Computed values

TaSe2 (space group Cmce), sheet, 3 layers | HSEsol+SOC | calculated band gap 0.0 eV [expt.: bulk TaSe2 (2H, P63/mmc): band gap 0 eV (a metal, no gap)]